## Au₇CuPd₂Sn₆ in #6, point defect Li_Au (site 6 of 7), 1 out of 14
HSE results
average DOS within approximately ±0.4 eV of the Fermi level: 0.291 states/eV per atom